DFT results

Within MACE-MPA-0+D3(BJ) (machine-learned potential), B2CS [I-42d] is found to have a formation energy from the elements of -0.18 eV per atom.
A substitutional Pt impurity at the Ni site in TiNi2Cu [P4/mmm, #123] (12.5% Pt substitution) was studied in DFT-r2SCAN, where its lattice constant a equals 3.067 angstrom, its lattice parameter c equals 5.250 angstrom, its average nearest-neighbor distance at the 10-coordinate dopant site equals 2.601 angstrom and its change in average atomic volume equals 2.905 %.
Ag2CuZn3 [Cmmm, #65] was studied in DFT-PBEsol, where its minimum optical phonon frequency ω_min at the Γ point (imaginary modes negative) equals 44.54 cm^-1.
Within MS-B86bl, a (110) slab of ordered CdS0.5Se0.5 [I-42d, #122] (8.4 Å thick film) is found to have a calculated band gap of 1.85 eV.
Within DFT-r2SCAN, AgInTeSe [Pc] is found to have an electron band mass of 0.07 m_0.
A substitutional Al impurity at the Si site (site 1 of 3) in Sr4GaSi3 [Pmm2, #25] (1 in every 12 substituted) was studied in DFT-r2SCAN, where its substitution energy equals 0.44 eV.
A (110) slab of La2CoPtGe4 [Amm2, #38] (4.6 Å thick film) was studied in vdW-DF (remark: doubtful: it includes the strain energy of another functional's geometry), where its surface formation energy equals 1.11 J m⁻².
The (100) surface of UPb2 [Cmmm] (9.0 Å film) was studied in DFT-r2SCAN (remark: doubtful: it includes the strain energy of another functional's geometry), where its surface formation energy equals 1.08 J m⁻².
Within WC, a neutral O vacancy in La2Y4Sn3O2 [I4/mmm] (33-atom cell, from the pure elements) (remark: doubtful: it includes the strain energy of another functional's geometry) is found to have a ΔE_f of 6.75 eV.
A neutral Sn interstitial in Au2CuSn4 [C2/m] (28-atom cell, from the pure elements) was studied in r2SCAN+SOC (remark: doubtful: it includes the strain energy of another functional's geometry), where its ΔE_f equals 1.85 eV.
N substituting for C (site 6 of 6) in Ge3Si5C6 [P1] (1 in 12) was studied in GFN1-xTB (tight binding), where its average DOS within approximately ±0.4 eV of the Fermi level equals 0.055 states/eV per atom.
Within DFT-r2SCAN, an ultrathin sheet of Al6TeSe5 is found to have an E_vac − E_CBM of 3.14 eV.